Calculations on TaSiC₂ (P3m1) (ordering with P3m1 symmetry, 38% of pairs unlike) with GGA-PBE yield a density of states within about 0.4 eV of the Fermi level of 0.322 states/eV per atom and an energy relative to the P3m1 order with 25% unlike pairs of 42.24 meV/atom.

Calculations on Pb₃CdSn₂S₆ (Cmmm) (+1.5% biaxial strain in (100), no Poisson relaxation) with r²SCAN (remark: doubtful: the average over energy may be far from the value at the Fermi level itself, and can even change the other way) yield a density of states within about 0.4 eV of the Fermi level of 0.021 states/eV per atom.

Calculations on NaNbOH₃ (P1̄) (pressure: 6 GPa) with GGA-PBEsol yield a density of states within about 0.4 eV of the Fermi level of 0.243 states/eV per atom.

Calculations on Mo₂Ga₅ (P4/mbm) with WC yield a density of states within about 0.4 eV of the Fermi level of 0.495 states/eV per atom.

Calculations on Ni₄Ag₅Sn₃ (P3m1) (pressure: 4.5 GPa) with GGA-PBEsol yield a density of states within about 0.4 eV of the Fermi level of 0.501 states/eV per atom.

With GGA-PBEsol, we obtain for Fe₅B₂Si (I4/mcm) a density of states within about 0.4 eV of the Fermi level of 0.879 states/eV per atom, a spin polarisation near the Fermi level of -41.26 % and a largest spin moment on one atom of 2.081 μB.

With PBE+D3(BJ), we obtain for TaVW₂S₈ (Pmm2) a density of states within about 0.4 eV of the Fermi level of 0.301 states/eV per atom, a spin polarisation near the Fermi level of -13.10 % and a largest spin moment on one atom of 0.799 μB.

Calculations on Fe5CoB6 (Amm2) (+2.4% biaxial strain in the (100) plane) with GGA-PBE yield a density of states within about 0.4 eV of the Fermi level of 0.737 states/eV per atom, a spin polarisation near the Fermi level of -41.04 %, a largest spin moment on one atom of 1.606 μB and a mean in-plane stress, positive in tension of 7.965 GPa.